| Compound | Space group | Functional | Result |
|---|---|---|---|
| Ga₂Ni₂ScLa | P3̄m1 | DFT-r2SCAN | La-site Vzz -9.45 ×10²¹ V/m²; asymmetry parameter of the electric field gradient at La 0.00; abs(CQ) for La 47.1 MHz; La NQR frequency ν_NQR (highest line) 10.1 MHz; Sc-site Vzz 1.79 ×10²¹ V/m²; asymmetry parameter of the electric field gradient at Sc 0.00 |
| La21Co8Sn7C12 | Fm-3m | DFT-r2SCAN | formation energy -0.52 eV atom⁻¹ |
| Ga₆PtMg₂ | C2/m | DFT-r2SCAN | Mg-site Vzz 0.97 ×10²¹ V/m²; asymmetry parameter of the electric field gradient at Mg 0.05; abs(CQ) for Mg 4.67 MHz; Mg NQR frequency ν_NQR (highest line) 1.40 MHz |
| Tl₄GeBr₆ | P4/mnc | r²SCAN+rVV10 | 6s-projected electron count per Tl site in the occupied bands 1.9; mean energy of the filled thallium 6s states measured from the valence band edge -3.90 eV; 6p-projected electron count per Tl site in the occupied bands 0.9; 4s-projected electron count per Ge site in the occupied bands 2.0; mean energy of the filled germanium 4s states measured from the valence band edge -6.02 eV; 4p-projected electron count per Ge site in the occupied bands 1.6 |